First-principles data

gas-phase reaction SnH3(NHtBu) → SnH2 + tBuNH2
functional: CCSD(T)//PBE0-D3(BJ)
remark: not checked against measurements
reaction enthalpy at 298 K: 66.5 kJ mol⁻¹